[DFT-HSE06] Cu3NbTe2Se2 in Cmm2, no. 35: computed band gap = 1.6 eV
[DFT-HSE06] BaIn2SiS6 in P1, no. 1: computed band gap = 3.4 eV
[DFT-HSE06] LiZnSb in F-43m: computed band gap = 1.4 eV
[DFT-HSE06] Lu2AuS2F3 in R-3m, no. 166: computed band gap = 3.6 eV
[DFT-r2SCAN] RbBiF4 in P4/mmm, no. 123: computed band gap = 4.0 eV
[DFT (LDA)] Lu3FeIr5 in Imma, no. 74: computed band gap = 0.0 eV
[r2SCAN+rVV10] Na2Si(BO3)2 in R-3m: computed band gap = 3.8 eV
[DFT-r2SCAN] Sr2MnOsO6 in P4/m, no. 83: computed band gap = 0.0 eV
[DFT-HSE06] LuScCm2O6 in C2/m, no. 12: computed band gap = 3.8 eV
[DFT-r2SCAN] Nb2CoRhB2 in P21/m: computed band gap = 0.0 eV
[DFT-HSE06] Rb2Te in P63/mmc: computed band gap = 2.3 eV; vs lab value: Rb2Te (phase not stated): band gap = 3.3 eV
[r2SCAN+rVV10] Pb2GaCl7 in P31m: computed band gap = 3.6 eV
[DFT-HSE06] tin(II) iodide in P-3m1, no. 164: computed band gap = 2.3 eV; vs lab value: SnI2 (C2/m): band gap = 2.4 eV
[DFT-HSE06] antifluorite K2IrCl6: computed band gap = 0.9 eV
[DFT-HSE06] MgCuP in F-43m, no. 216: computed band gap = 1.6 eV
[DFT-r2SCAN] BeSiO3 in Ibca: computed band gap = 6.5 eV
[DFT-HSE06] potassium tetrafluorocuprate(II) in I4/mmm, no. 139: computed band gap = 2.8 eV
[HSEsol] CsPbTaO4 in Pnma, no. 62: computed band gap = 5.0 eV
[DFT-HSE06] MgTiS2Cl2 in P-3m1, no. 164: computed band gap = 1.1 eV
[DFT-r2SCAN] chromium nitride in Pm-3n, no. 223: computed band gap = 0.0 eV
[DFT-PBE] SrZr(BO3)2 in R-3, no. 148: computed band gap = 4.6 eV
[DFT-HSE06] KBaSb in F-43m, no. 216: computed band gap = 1.8 eV
[DFT-HSE06] BiTe2O5Cl in P4/mmm: computed band gap = 1.7 eV
[DFT-r2SCAN] Na3P11 in Pbcn, no. 60: computed band gap = 2.0 eV
[r2SCAN+rVV10] HfPtSn in F-43m: computed band gap = 1.1 eV
[DFT-HSE06] GeSbI2 in P-3m1, no. 164: computed band gap = 1.3 eV
[DFT-r2SCAN] BaYCuFeO5 in P4mm, no. 99: computed band gap = 0.5 eV
[r2SCAN0] silica in Pn-3m, no. 224: computed band gap = 8.4 eV; vs lab value: SiO2 (amorphous): band gap = 8.8 eV (photoconductivity threshold taken as the gap)
[r2SCAN+U] Li10Ni27Sn3O40 in P1, no. 1: computed band gap = 0.5 eV
[an optimally tuned hybrid with spin-orbit coupling] HfSiO4 in I41/amd: computed band gap = 8.5 eV; vs lab value: HfSiO4 (amorphous): band gap = 6.0 eV
[DFT-HSE06] K2Sr2NF3 in R-3m, no. 166: computed band gap = 2.3 eV
[DFT-HSE06] TmFeO3 in Pnma (remark: 4f levels left out): computed band gap = 3.7 eV